Computed values

When the reaction O-Hf(NEtMe)3* + H2O → O-Hf(NEtMe)2(OH)* + HNEtMe (co-reactant's ligand exchange; following O-H* + Hf(NEtMe)4 → O-Hf(NEtMe)3* + HNEtMe; the grafted Hf is bonded to two O and one OH of the surface) on hydroxylated HfO2 (monoclinic) (001), 7.6 bridging OH/nm^2 (1.06 nm² cell) is calculated with RPBE//r²SCAN+rVV10 (remark: r2SCAN+rVV10 missed its lab check on barriers; a higher saddle may lie on the way; the barrier may be largely the molecule's release from another site), the activation barrier (from the adsorbed state) is 1.32 eV, the transition-state energy (relative to the separated reactants) is 1.06 eV and the reverse barrier (from the adsorbed products) is 0.98 eV.
When the reaction Si-H* + AlMe3 → Si-AlMe2* + CH4 (ligand exchange on a hydrogen-ended surface) on H-terminated Si(111) (one H per surface Si atom) (1.15 nm² cell) is calculated with HSE06-D3(BJ)//r²SCAN+rVV10 with a CCSD(T) cluster correction (remark: not checked against measurements), the activation barrier (from the adsorbed state) is 1.30 eV, the transition-state energy (relative to the separated reactants) is 0.81 eV, the reverse barrier (from the adsorbed products) is 1.71 eV and the overall barrier (largest rise from any state to a later one, desorption included) is 1.30 eV.
When the reaction Cl* + H* → HCl(g) (recombinative desorption) at neighbouring atoms of two dimers in one row (Si-Cl and Si-H) on Si(001)-2×1 with H background coverage around the reaction site and one C atom just beneath that site (2.36 nm² cell) is calculated with HSE06-D3(BJ)//r²SCAN+rVV10 with a ωB97M-V cluster correction (remark: r2SCAN+rVV10 missed its lab check on barriers; the saddle may be that of another motion), the activation barrier is 3.33 eV.
When the etch step (*Ge)2(*GeCl)GeCl + NH3(g) → (*Ge)2(*GeCl)Ge(NH2) + HCl(g) (NH3 replacing Cl) on Cl/Ge(100)-(2×1) with Cl-Ge-Ge-Cl dimers (1.28 nm² cell) is calculated with HSE06-D3(BJ)//r²SCAN+rVV10 (remark: r2SCAN+rVV10 missed its lab check on barriers; the saddle may be that of another motion), the activation barrier (from the adsorbed state) is 0.84 eV, the transition-state energy (relative to the separated reactants) is 0.45 eV, the reverse barrier (from an intermediate) is 0.08 eV and the overall barrier (largest rise from any state to a later one, desorption included) is 1.02 eV.
We ran rev-vdW-DF2//r²SCAN+rVV10 on the reaction H* + H* → H2(g) (recombinative desorption) at the two atoms of one dimer (Si-H and Ge-H) on otherwise clean Si0.75Ge0.25(001)-2×1, strained to the lattice of Si (−1.0%) (2.36 nm² cell) (remark: r2SCAN+rVV10 missed its lab check on barriers; a higher saddle may lie on the way; one random arrangement of the alloy; other bonds change too; the surface rearranged as it relaxed) and found that its activation barrier is 1.80 eV and its reverse barrier (from the adsorbed products) is 0.61 eV.
We ran r²SCAN+rVV10 on the etch step HCl(g) → Cl (on 1 Ti) + H (on 1 N) (HCl splitting its H-Cl bond, starting over Ti and N) on bare TiN(100) (1.16 nm² cell) (remark: not checked against measurements; no saddle was found) and found that its activation barrier (from the start of the path) is 0.00 eV.
When the reaction SiH3* + H* → SiH2* + H2(g) (elimination from an adsorbed fragment; the group's H leaves with the other site's H) at two bonded surface atoms (Ga-H and N-SiH3) on otherwise clean GaN(10-10) (1.32 nm² cell) is calculated with rev-vdW-DF2//r²SCAN+rVV10 (remark: not checked against measurements), the activation barrier is 1.95 eV, the reverse barrier (from the adsorbed products) is 0.05 eV and the overall barrier (largest rise from any state to a later one, desorption included) is 2.09 eV.
We ran HSE06-D3(BJ)//r²SCAN+rVV10 on the etch step (*O)3Si(CH3) + HF(g) → (*O)2SiF(CH3) + *OH (HF breaking the Si-O back bond) on a-SiO2 with 4.1 Si-CH3 groups/nm² (at the Si that starts bonded to O at 1.61, O at 1.64, O at 1.66 and C at 1.84 Å, whose 1.66 Å bond breaks, 1.45 nm² cell) (remark: r2SCAN+rVV10 missed its lab check on barriers; may include the release of crowding strain; one patch of a glass that a learned potential made; one site of one small amorphous model) and found that its activation barrier (from the adsorbed state) is 1.31 eV, its transition-state energy (relative to the separated reactants) is 0.91 eV and its reverse barrier is 2.49 eV.
When the etch step (*N)2(*NH)SiF + MeOH(g) → (*N)2SiF(OCH3)···*NH2 (MeOH adding across the Si-N back bond (to *NH)) on β-Si3N4(0001) with surface densities of 6.0 NH2/nm² and 6.0 NH/nm² (1.50 nm² cell) is calculated with RPBE//r²SCAN+rVV10 (remark: r2SCAN+rVV10 missed its lab check on barriers), the activation barrier (from the adsorbed state) is 2.24 eV, the transition-state energy (relative to the separated reactants) is 2.18 eV and the reverse barrier is 0.70 eV.
We ran RPBE//r²SCAN+rVV10 on the ligand transfer F* + GaCl3 → Cl* + GaFCl2, which hands Cl to the added Al atom (originally bonded to 5 F) on α-AlF3(01-12) with one added AlF3 unit (1.92 nm² cell) (remark: r2SCAN+rVV10 missed its lab check on barriers; a higher saddle may lie on the way; a lower path may exist; the barrier may be largely the molecule's release from another site; this method's largest rise lies between other states) and found that its activation barrier (from the adsorbed state) is 1.07 eV, its transition-state energy (relative to the separated reactants) is 0.65 eV, its reverse barrier (from the adsorbed products) is 0.39 eV and its overall barrier (largest rise from any state to a later one, desorption included) is 1.24 eV.
When the reaction BuPO3H2 → C4H10O3P* + H* (by C-H scission; BuPO3H2 = butylphosphonic acid) on clean TiSi2(001) with the C54 structure (1.57 nm² cell) is calculated with RPBE//r²SCAN+rVV10 (remark: r2SCAN+rVV10 missed its lab check on barriers; other bonds change too; the slab has a lower form), the activation barrier (from the adsorbed state) is 1.52 eV and the transition-state energy (relative to the separated reactants) is 0.51 eV.
We ran r²SCAN+rVV10 on the etch step *RhF3 + *F → RhF4(g) (the Rh is an adatom, and takes F from the terrace) on Rh(111) with 9.1 F per nm² on its terrace (0.99 nm² cell) (remark: not checked against measurements; r2SCAN+rVV10's magnetism here may be an artefact) and found that its activation barrier is 0.10 eV.
We ran r²SCAN+rVV10 on the etch step H(g) → H (on its neighbour Si), with the surface's Ge-Si parted (the first reaction of H• near the Ge-Si back bond of (*Si)2(*SiH)GeH) on Si0.5Ge0.5(100)-(2×1) with one H per dimer atom (at a site where one Si atom starts bonded to Si at 2.35, Ge at 2.38, Ge at 2.40, Ge at 2.41 Å, 1.22 nm² cell) (remark: this method missed its lab check on barriers; another bond may react more easily; no saddle was found; one random arrangement of the alloy; semilocal DFT tends to lower or remove radicals' barriers) and found that its activation barrier (from the start of the path) is 0.00 eV.
We ran RPBE//r²SCAN+rVV10 on the reaction EtOH → OEt* + H* (by O-H scission; EtOH = ethanol) on Co(0001) (clean surface) (0.84 nm² cell) (remark: r2SCAN+rVV10 missed its lab check on barriers) and found that its activation barrier (from the adsorbed state) is 0.98 eV and its transition-state energy (relative to the separated reactants) is 1.06 eV.
When the reaction EtOH → OEt* + H* (by O-H scission; EtOH = ethanol) on Ru(0001) (clean surface) (1.01 nm² cell) is calculated with RPBE//r²SCAN+rVV10 (remark: r2SCAN+rVV10 missed its lab check on barriers), the activation barrier (from the adsorbed state) is 0.86 eV and the transition-state energy (relative to the separated reactants) is 0.89 eV.
We ran ωB97M-V//r²SCAN+rVV10 on the reaction O-HfCl3* + H2O → O-HfCl2(OH)* + HCl (co-reactant's ligand exchange; following O-H* + HfCl4 → O-HfCl3* + HCl; the grafted Hf is bonded to two O and one OH of the surface) on hydroxylated monoclinic ZrO2(-111), with 4.5 bridging OH per nm² (1.33 nm² cell) (remark: r2SCAN+rVV10 missed its lab check on barriers; a higher saddle may lie on the way; a lower path may exist; the barrier may be largely the molecule's release from another site; the products lie above the transition state; the saddle covers only part of the step) and found that its activation barrier (from the adsorbed state) is 1.24 eV, its transition-state energy (relative to the separated reactants) is -0.15 eV and its overall barrier (largest rise from any state to a later one, desorption included) is 1.85 eV.